- hexagonal Sr₂LaSi₆ (strontium lanthanum silicide) (space group P6/mmm, no. 191): r²SCAN (remark: doubtful) density of electronic states g(E) within roughly 0.2 eV on either side of the Fermi level 0.574 states/eV per atom
- rhombohedral SrThCl₆ (strontium thorium chloride) (space group R3̄, no. 148), +1.5% shear deformation between [112̄0] and [0001]: SevenNet-0 (machine-learned potential) (remark: doubtful: it relaxed to a cell whose proportions differ from the given one's by over 8%) E(ε) − E(0) 0.141 meV per atom, τ 0.085 GPa
- tetragonal Ti₃MnFe₂ intermetallic (space group P4/mmm, no. 123), under 8 GPa: PBEsol+DMFT largest lasting magnetic moment of any d shell in the paramagnetic regime 0.395 μB, largest equal-time local magnetic moment of any d shell 1.891 μB, m*/m_band 1.379
- rhombohedral BaInPdCd intermetallic (space group R3m, no. 160): GGA-PBEsol lowest Γ-point phonon frequency excluding acoustic modes (imaginary reported as negative) 62.97 cm^-1